## tetragonal Ga4GeSb2Te (100) [#121], 12.1-Å-thick slab
DFT-PBEsol results
ionization potential: 4.37 eV

## rhombohedral GeRhTe3 [#148], two-dimensional crystal, 1-layer slab
DFT (r2SCAN) results
electron affinity: 4.27 eV

## InNiO3 [Pnma], (001) surface, 10.2 Å film
BEEF-vdW results
remark: doubtful: it includes the strain energy of another functional's geometry
surface energy: 1.14 J/m²

## tetragonal Mg12In3Ga [#123], Al_Mg defect (site 4 of 5), 1 out of 48
DFT (r2SCAN) results
substitution energy: 0.30 eV

## tetragonal Ir4Rh5 [#139], Rh_Ir^× defect, 27-atom simulation cell
DFT (r2SCAN) results
density of states within about 0.4 eV of the Fermi level: 1.116 states/eV per atom

## FeRhCoGa [F-43m], (110) surface, 8.2 Å film
DFT (r2SCAN) results
net moment: 1.28 μB per atom

## Nb4O5 [P42/nmc], Ru substituting for Nb, 1 in 16
DFT-PBEsol results
density of states within about 0.4 eV of the Fermi level: 0.308 states/eV per atom

## monoclinic BaH2O7Br2 [#15], S_Br defect, 1 out of 4
DFT (LDA) results
net spin moment of the cell: 1 μB
largest spin moment on one atom: 0.129 μB